DFT results

revPBE gives Ru3Pt (P-6m2) (-1% biaxial strain in the (0001) plane) a DOS near EF (about ±0.2 eV) of 1.039 states/eV per atom.
LDA predicts that PtNi3Si4 (Pm) (at 5 GPa) has a DOS near EF (about ±0.2 eV) of 0.257 states/eV per atom.
r2SCAN gives hcp Fe (P63/mmc) (+2.25% biaxial strain in the (10-10) plane) (remark: doubtful) a DOS near EF (about ±0.2 eV) of 1.255 states/eV per atom, an average electron speed at the Fermi level of 3.633 10⁵ m/s, an E_strained − E_unstrained of 19.42 meV atom⁻¹ and an average of the two in-plane principal stresses (tension taken as positive) of 13.63 GPa.
PBE+D3(BJ) gives Cs2AuBiBr6 (P4/mmm) (remark: doubtful) a DOS near EF (about ±0.2 eV) of 0.149 states/eV per atom.
r2SCAN gives V2W3C2N3 (Pm) (+1.5% biaxial strain in the (001) plane) a DOS near EF (about ±0.2 eV) of 0.197 states/eV per atom.
LDA predicts that epsilon-TiH2 (I4/mmm) has a DOS near EF (about ±0.2 eV) of 0.431 states/eV per atom.
PBEsol predicts that Zr2MoRh3 (R-3m) (+1.5% biaxial strain in the (0001) plane) has a DOS near EF (about ±0.2 eV) of 0.962 states/eV per atom.
WC predicts that CoPt3GeSi3 (Pm) has a DOS near EF (about ±0.2 eV) of 0.304 states/eV per atom.